Calculated properties

Crystal  Case  Theory  r(Sr-C) [Å]
gaseous SrMe  name: methylstrontium  ωB97X-D3(BJ)  2.504